Ni3Mo2O8(TeO3) in C2/m, at 300 K / r²SCAN+U / κ_lat: 4.7 W m-1 K-1 / κ_lat without phonon-isotope scattering: 4.8 W m-1 K-1 / lattice thermal conductivity at a grain size of 100 nm: 3.2 W m-1 K-1 / lattice thermal diffusivity α_L: 1.8 mm²/s / volumetric heat capacity at constant volume: 2.57 MJ/(m³ K) / C_v-weighted anharmonic phonon linewidth as % of frequency: 1.7